Computed values

## monoclinic BaCr(AsO4)2 (C2/m)
r2SCAN + SOC results
μ_orb of Cr (spins ∥ [1 −0.06 0.92]): -0.043 Bohr magnetons
μ_orb of Cr (spins ∥ [−0.85 −0.07 1]): -0.030 Bohr magnetons

## orthorhombic PbNi(SeO3)2 (Cmc21)
r2SCAN+U results
Pb root mean square displacement (1D RMSD) at 0 K: 0.038 Å
Ni root mean square displacement (1D RMSD) at 0 K: 0.042 Å
Se root mean square displacement (1D RMSD) at 0 K: 0.039 Å
O root mean square displacement (1D RMSD) at 0 K: 0.063 Å

## Sr6Au2NS (P21/c)
r2SCAN+rVV10 results
principal component of the electric field gradient at the gold site: -14.3 ×10²¹ V/m²
electric field gradient asymmetry η at the gold nucleus: 0.76
absolute value of the nuclear quadrupole coupling constant of gold: 190 MHz
highest ν_NQR(Au): 104 MHz

## monoclinic TlBiO2 (C2/c)
r2SCAN+rVV10 results
theoretical band gap: 1.35 eV

## orthorhombic lithium carbide (Li2C2) (Immm), at a temperature of 300 K
DFT (r2SCAN) results
frequency at 50% cumulative lattice thermal conductivity for 100 nm grains: 177 cm^-1

## tetragonal AgCu2SbSe4 (I-42m), conduction electrons
HSE06 + SOC results
maximum power factor divided by relaxation time at 300 K: 3.7 ×10¹⁰ W/(m K² s)
maximum power factor divided by relaxation time at 600 K: 11 ×10¹⁰ W/(m K² s)
maximum power factor divided by relaxation time at 900 K: 20 ×10¹⁰ W/(m K² s)

## monoclinic sodium ditellurite (Na2Te2O5) (C2/c), Nb_Te center, 8f site at (0.06, 0.5, 0.18), most favorable growth conditions for the defect
r2SCAN with HSE06 band edges results
E_form (E_F at midgap): 2.15 eV

## β-Zr2N2S(0001)/6H SiC(0001)B
r2SCAN+rVV10 results
work of separation W_sep: 1.43 J/m^2
minimum interfacial distance: 1.75 Å
interfacial dipole energy: -0.73 eV

## rhombohedral Cs2RbAu3Bi2 (R-3m)
r2SCAN+rVV10 results
principal component of the electric field gradient at the gold site: -39.7 ×10²¹ V/m²
electric field gradient asymmetry η at the gold nucleus: 0.25
absolute value of the nuclear quadrupole coupling constant of gold: 525 MHz
highest ν_NQR(Au): 265 MHz

## bixbyite indium oxide (Ia-3), Cr_i center
r2SCAN with HSE06 band edges results
remark: further charges may be stable
FWHM at 300 K of the luminescence from electron capture by a centre of charge +4: 0.65 eV

## K3YOs2O9 (P-3m1)
DFT (r2SCAN) results
principal component of the electric field gradient at the osmium site: -1.32 ×10²¹ V/m²
electric field gradient asymmetry η at the osmium nucleus: 0.00
absolute value of the nuclear quadrupole coupling constant of osmium: 27.6 MHz
highest ν_NQR(Os): 13.8 MHz

## orthorhombic Ca2C3 (Fdd2)
r2SCAN shifted to the HSE06 gap results
direct absorption coefficient at 589 nm: 4.6 per μm

## NiRu4Ir (Amm2)
DFT (r2SCAN) results
absolute value of the nuclear quadrupole coupling constant of iridium: 28.1 MHz
highest ν_NQR(Ir): 14.1 MHz

## orthorhombic RbTlAu2S2 (Amm2)
r2SCAN+rVV10 results
electric field gradient asymmetry η at the thallium nucleus: 0.38

## cubic Cu3TaSe4(110)/orthorhombic LaGaO3(100)
r2SCAN+rVV10 results
work of separation W_sep: 0.77 J/m^2
interfacial dipole energy: 1.60 eV

## Sb4O5Br2 (P21/c), electrons
HSE06 + SOC results
maximum power factor divided by relaxation time at 600 K: 18 ×10¹⁰ W/(m K² s)

## Ga3O3(PO4) (R3m), Al on Ga's site, in the growth that favours it most
r2SCAN with HSE06 band edges results
charge-state +1 formation energy (E_F at the VB maximum): -0.85 eV
charge-state 0 formation energy (E_F at the VB maximum): 0.25 eV

## trigonal Rb3CaMn2F9 (P-3m1)
r2SCAN + SOC results
local orbital moment on Mn for spin quantisation along the c axis: 0.002 Bohr magnetons
manganese orbital moment m_orb for S ∥ a: 0.002 Bohr magnetons

## cubic Sr11Ga4Sn3 (Fm-3m)
DFT (r2SCAN) results
mean Bader effective charge Q_B of Sr: 1.16 e
mean Bader effective charge Q_B of Ga: -1.29 e
mean Bader effective charge Q_B of Sn: -2.55 e

## Ca3Ti2O7 (Cmc21), Cl on O's site, site 8b at 0.2 0.19 0.52, in the growth that favours it most
r2SCAN with HSE06 band edges results
remark: further charges may be stable
E_form (E_F at midgap): -0.82 eV

## tetragonal VPd6Al (P4/mmm)
r2SCAN + SOC results
magnetocrystalline anisotropy constant: 0.022 MJ/m³
MAE: 0.016 meV per magnetic atom

## orthorhombic ordered Sn0.25Ge0.75O2 (Immm), Sb_Sn center, in the growth limit that most favours this defect
r2SCAN with HSE06 band edges results
remark: further charges may be stable
charge-state 0 formation energy (E_F at the VB maximum): 0.54 eV

## orthorhombic BaLaAgSeS2 (Cmcm)
r2SCAN + SOC results
thermoelectric power of the undoped crystal at 900 K with density-of-states scattering: -796 uV/K

## CdPt3O6 (Cmmm)
r2SCAN shifted to the HSE06 gap results
direct absorption coefficient at 589 nm: 7.4 per μm